* SrAl2Te4 in I422, neutral aluminum vacancy defect, relative to the pure elements, supercell of 28 atoms: HSE (remark: doubtful: it includes the strain energy of another functional's geometry) energy of formation 3.60 eV
* GaAlAsSb in P1, neutral antimony-on-arsenic antisite (site 2 of 3), relative to the pure elements, supercell of 36 atoms: PET-OMat-S (machine-learned potential) energy of formation 0.50 eV
* In2Al5P5As2 in R3m, neutral Al vacancy (site 5 of 5), 42-atom cell, from the pure elements: PET-OMat-S (machine-learned potential) energy of formation 4.78 eV
* Hf3VS8 in P2/m, neutral sulfur vacancy defect (site 3 of 4), relative to the pure elements, supercell of 24 atoms: HSE06+D3(BJ) (remark: doubtful: it includes the strain energy of another functional's geometry) energy of formation 4.40 eV
* Ba3Sc2TaO9 in P-3m1, neutral Sc-on-Ba antisite (site 1 of 2), 30-atom cell, from the pure elements: r2SCAN+SOC (remark: doubtful: it includes the strain energy of another functional's geometry) energy of formation -1.90 eV
* HfZr2TiS8, neutral sulfur vacancy defect (site 8 of 8) in a sheet, relative to the pure elements, supercell of 36 atoms: GGA-PBEsol (remark: doubtful) energy of formation 2.50 eV
* MgY2Cu2 in P4/mbm, neutral magnesium vacancy defect, relative to the pure elements, supercell of 30 atoms: r²SCAN energy of formation 1.59 eV
* half-Heusler NbIrGe, neutral germanium-on-niobium antisite, relative to the pure elements, supercell of 24 atoms: OFR2 (remark: doubtful: it includes the strain energy of another functional's geometry) energy of formation 2.18 eV
* Al8P6AsSb in Amm2, neutral Al vacancy (next to 4 P), 32-atom cell, from the pure elements: HSE (remark: doubtful: it includes the strain energy of another functional's geometry) energy of formation 6.07 eV
* Tl5Te3 in I4/mcm, neutral thallium vacancy defect (6-fold site), Tl-rich limit, 32-atom supercell: PET-OMat-S (machine-learned potential) energy of formation 1.22 eV
* HfTiV8Si6 in C2, neutral V vacancy, 32-atom cell, from the pure elements: r2SCAN+D3(BJ)-ATM (remark: doubtful: it includes the strain energy of another functional's geometry) energy of formation 2.99 eV
* Pt2Te3 in R-3c, neutral interstitial tellurium, Te-rich limit, 30-atom supercell: HSE (remark: doubtful: it includes the strain energy of another functional's geometry) energy of formation 2.33 eV